1. reaction Ni(cyclo[CCHCHCHCH])(NO)* → Ni(NO)* + cyclo[CCHCHCHCH]* on Ni/Si-terminated NiSi(010) (axes b < a < c): RPBE//rev-vdW-DF2 (remark: an adsorbate's ring lies on the surface, and has nearly left its metal) activation energy from the adsorbed reactant 0.05 eV
2. loss of one H atom from adsorbed CHCF to the Ir(100) surface, leaving CCF* and H*: r²SCAN+rVV10//rev-vdW-DF2 (remark: the same calculation in rev-vdW-DF2 missed its lab check) activation energy from the adsorbed reactant 1.16 eV, apparent activation energy relative to the gas-phase reactant -3.65 eV
3. dissociation step Mo(NH2)I4(ad) → MoI4(ad) + NH2(ad) on β-Mo2N(001) with mixed Mo/N termination: RPBE//rev-vdW-DF2 (remark: close to its periodic image, so may depend on the cell's size; only an estimate, as no saddle converged; a reactant or product has no intact minimum; further bonds break past the saddle) activation energy from the adsorbed reactant 0.77 eV
4. the reaction C2H6* → 2 CH3* on Al/Cu-terminated η2-CuAl(001) (axes b < c < a): rev-vdW-DF2 (remark: this method missed its lab check) activation energy from the adsorbed reactant 2.29 eV, apparent activation energy relative to the gas-phase reactant 2.07 eV
5. reaction Ru(cymene)(chd)* → Ru(cymene)* + chd* on Ru(0001) precovered with 7.5 O per nm², 1.59 nm² cell, chd: 1,3-cyclohexadiene, cymene: p-cymene: r²SCAN+rVV10//rev-vdW-DF2 (remark: the same calculation in rev-vdW-DF2 missed its lab check on clean surfaces' barriers; includes a transfer of charge that depends on the cell, and is probably overstated; the path may rise further; only an estimate, as no saddle converged) activation energy from the adsorbed reactant 0.91 eV
6. the reaction Rh(EtCp)(cod)* → Rh(cyclo[CH2CH2CHCHCH2CHCHCH])(EtCp)* + H* on Rh(111) precovered with 7.6 O per nm², 1.57 nm² cell, cod: 1,5-cyclooctadiene: rev-vdW-DF2 (remark: this method missed its lab check on clean surfaces' barriers; includes a transfer of charge that depends on the cell, and is probably overstated; the layer has a lower arrangement that the search missed; the layer rearranges into a higher form than its reference, and a lower one may exist; the search may have missed a lower arrangement of the layer) activation energy from the adsorbed reactant 0.89 eV
7. the reaction Hf(CH3O)(MeCp)2(NH3)* → Hf(CH3O)(MeCp)2(NH2)* + H* on Hf/N-terminated HfN(100): optB88-vdW//rev-vdW-DF2 (remark: the same calculation in rev-vdW-DF2 missed its lab check) activation energy from the adsorbed reactant 0.51 eV
8. surface reaction CH3C(CH2)NCHCHNC(CH3)CH3_ads → CH3C(CH3)NCHCHN_ads + CH3CCH2_ads on NiAl(100), Al termination: r²SCAN+rVV10//rev-vdW-DF2 (remark: the same calculation in rev-vdW-DF2 missed its lab check; the barrier may be too low, as DFT didn't follow the whole path) activation energy from the adsorbed reactant 0.81 eV
9. dissociation of adsorbed CH3OH into adsorbed CH3 and adsorbed OH on Mo(110) bearing 2.3 acetylacetonate ligands per nm², 1.75 nm² cell, acac: acetylacetonate: r²SCAN+rVV10//rev-vdW-DF2 (remark: the same calculation in rev-vdW-DF2 missed its lab check on clean surfaces' barriers; the layer has a lower arrangement that the search missed; the barrier may be too low, as DFT didn't follow the whole path) activation energy from the adsorbed reactant 1.13 eV, apparent activation energy relative to the gas-phase reactant 0.04 eV
10. scission of surface-bound CHC(C)CC into surface-bound CCCC and CH on the Al/Ru termination of RuAl(110): optB88-vdW//rev-vdW-DF2 (remark: the same calculation in rev-vdW-DF2 missed its lab check) activation energy from the adsorbed reactant 0.37 eV
11. CH3CHCC(ads) → CH3CCC(ads) + H(ads) on CoSi2(110) with mixed Co/Si termination: RPBE//rev-vdW-DF2 activation energy from the adsorbed reactant 0.77 eV
12. the reaction CHCCHCH2CHC* → CCHCH2CHC* + CH* on Pt(111): r²SCAN+rVV10//rev-vdW-DF2 (remark: the same calculation in rev-vdW-DF2 missed its lab check; the saddle has no imaginary mode on a rigid slab) activation energy from the adsorbed reactant 0.84 eV
13. SiH3Cl* → SiH2Cl* + H* on Co/Si-terminated CoSi(100) with 3.2 Me-amd per nm², 1.56 nm² cell, Me-amd: N,N'-dimethylacetamidinate: optB88-vdW//rev-vdW-DF2 (remark: the same calculation in rev-vdW-DF2 missed its lab check on clean surfaces' barriers; the surface itself rearranges; the layer rearranges into a higher form than its reference, and a lower one may exist; it may split as it lands; the layer has a lower arrangement that the search missed) activation energy from the adsorbed reactant 0.21 eV
14. the reaction CHCC* → CCC* + H* on Al-terminated D023-ZrAl3(110): rev-vdW-DF2 (remark: this method missed its lab check) activation energy from the adsorbed reactant 1.09 eV
15. elementary step Ti(CH3CH(CH3)OH)(NH2)* → Ti(NH2)* + CH3CH(CH3)OH* over N–Ti-terminated TiN(100): r²SCAN+rVV10//rev-vdW-DF2 (remark: the same calculation in rev-vdW-DF2 missed its lab check; only an estimate, as no saddle converged) activation energy from the adsorbed reactant 0.53 eV
16. dissociation of adsorbed SiICH3 into adsorbed CH3 and SiI on the (110) surface of tetragonal MoSi2, Mo/Si-terminated: RPBE//rev-vdW-DF2 activation energy from the adsorbed reactant 1.92 eV
17. Ta(CH3)3Cl2* → Ta(CH3)3Cl* + Cl* on the Al-terminated Al3Ta(110) surface with 7.2 CH3/nm² preadsorbed, A = 1.4 nm²: optB88-vdW//rev-vdW-DF2 (remark: the same calculation in rev-vdW-DF2 missed its lab check on clean surfaces' barriers; the layer has a lower arrangement that the search missed; only an estimate, as no saddle converged) activation energy from the adsorbed reactant 1.73 eV, apparent activation energy relative to the gas-phase reactant 1.24 eV
18. CH3N(CH3)CH2CH2NCH3_ads → CH3N(CH3)CH2CH2NCH2_ads + H_ads on aluminum-terminated Ni2Al3(10-11): rev-vdW-DF2 (remark: this method missed its lab check; the barrier may be too low, as DFT didn't follow the whole path) activation energy from the adsorbed reactant 1.08 eV